{"formula": "Rb₃AgAu₂C₆N₆", "sg": "P-1", "xc": "GGA-PBE", "average nearest-neighbor distance around Ag (CN = 2) [Å]": 2.038}